Computed values

Zr₂AgCuSi₄ [P4̄m2] / DFT (LDA) / electronic DOS in a window of about ±0.2 eV centered on the Fermi energy: 0.390 states/eV per atom
Re₂AgGa [P4/mmm] / optB88-vdW / electronic DOS in a window of about ±0.2 eV centered on the Fermi energy: 0.883 states/eV per atom / ⟨vF⟩: 4.408 10⁵ m/s